Computed values

crystal; symmetry; system; functional; result
Ag2HgSiS4; Pmn21; -4.5% biaxial strain in the (001) plane; DFT-HSE06; "threshold energy for strong absorption (10 per micrometer) 3.207 eV; reflectance R at λ = 589 nm 20.09 %; real part of the complex refractive index at 589 nm 2.624; extinction coefficient k at 589 nm 0.038; real part of the complex refractive index at 193 nm 2.407; extinction coefficient k at 193 nm 1.311"
SiSe2; Ibam; at 6 GPa; LAK; "threshold energy for strong absorption (10 per micrometer) 3.478 eV; reflectance R at λ = 589 nm 21.70 %; real part of the complex refractive index at 589 nm 2.744; extinction coefficient k at 589 nm 0.000; real part of the complex refractive index at 193 nm 3.076; extinction coefficient k at 193 nm 1.891"
Ti4Co3IrBi4; P-43m; -; evGW0@r2SCAN; "threshold energy for strong absorption (10 per micrometer) 2.203 eV; reflectance R at λ = 589 nm 50.34 %; real part of the complex refractive index at 589 nm 5.877; extinction coefficient k at 589 nm 0.215; real part of the complex refractive index at 193 nm 1.624; extinction coefficient k at 193 nm 2.544"
RbIF6; R-3m; -; DFT-PBEsol; "threshold energy for strong absorption (10 per micrometer) 3.890 eV; reflectance R at λ = 589 nm 7.599 %; real part of the complex refractive index at 589 nm 1.761; extinction coefficient k at 589 nm 0.000; real part of the complex refractive index at 193 nm 1.938; extinction coefficient k at 193 nm 0.790"
InNbP2O8; C2/m, no. 12; at 6 GPa; Hartree-Fock; "threshold energy for strong absorption (10 per micrometer) 7.959 eV; reflectance R at λ = 589 nm 6.931 %; real part of the complex refractive index at 589 nm 1.715; extinction coefficient k at 589 nm 0.000; real part of the complex refractive index at 193 nm 1.905; extinction coefficient k at 193 nm 0.000"
MgAg2F8; I422, no. 97; on the lattice of MgCu2F8; DFT-PBEsol; "threshold energy for strong absorption (10 per micrometer) 1.770 eV; reflectance R at λ = 589 nm 17.06 %; real part of the complex refractive index at 589 nm 2.329; extinction coefficient k at 589 nm 0.386; real part of the complex refractive index at 193 nm 0.866; extinction coefficient k at 193 nm 0.266"
BaNiSe2O8; R-3, no. 148; -; DFT-PBEsol; "threshold energy for strong absorption (10 per micrometer) 3.147 eV; reflectance R at λ = 589 nm 13.92 %; real part of the complex refractive index at 589 nm 2.190; extinction coefficient k at 589 nm 0.014; real part of the complex refractive index at 193 nm 2.136; extinction coefficient k at 193 nm 0.799"
Pb3CdSe4; Amm2; at 4 GPa; rev-vdW-DF2; "threshold energy for strong absorption (10 per micrometer) 1.366 eV; reflectance R at λ = 589 nm 52.54 %; real part of the complex refractive index at 193 nm 1.023; extinction coefficient k at 193 nm 1.892"
Sr3ZnO4; Amm2, no. 38; -; DFT-r2SCAN; "threshold energy for strong absorption (10 per micrometer) 3.428 eV; reflectance R at λ = 589 nm 10.91 %; real part of the complex refractive index at 589 nm 1.986; extinction coefficient k at 589 nm 0.002; real part of the complex refractive index at 193 nm 2.015; extinction coefficient k at 193 nm 0.877"
K2HfHF5; Amm2, no. 38; at 4 GPa; B3PW91; "threshold energy for strong absorption (10 per micrometer) 7.331 eV; reflectance R at λ = 589 nm 5.031 %; real part of the complex refractive index at 589 nm 1.578; extinction coefficient k at 589 nm 0.000; real part of the complex refractive index at 193 nm 1.769; extinction coefficient k at 193 nm 0.000"
CsMg3ZnPAs2; Pmm2; -1.5% biaxial strain in the (010) plane; r2SCAN+rVV10; "threshold energy for strong absorption (10 per micrometer) 2.729 eV; reflectance R at λ = 589 nm 27.61 %; real part of the complex refractive index at 589 nm 3.207; extinction coefficient k at 589 nm 0.146; real part of the complex refractive index at 193 nm 1.190; extinction coefficient k at 193 nm 2.129"
KNaZnCdSbAs; P3m1; -; GW (G0W0@HSE06); "threshold energy for strong absorption (10 per micrometer) 1.804 eV; reflectance R at λ = 589 nm 29.69 %; real part of the complex refractive index at 589 nm 3.275; extinction coefficient k at 589 nm 0.598; real part of the complex refractive index at 193 nm 1.138; extinction coefficient k at 193 nm 1.491"